{"formula": "Ba₂Au₂HfS₅", "sg": "C2/m", "xc": "r2SCAN", "mean distance between the gold site and the 4 closest atoms [Å]": 2.685}
{"formula": "Au₃SbO₄", "sg": "P-43n", "xc": "r2SCAN", "remark": "doubtful", "mean distance between the gold site and the 4 closest atoms [Å]": 2.353}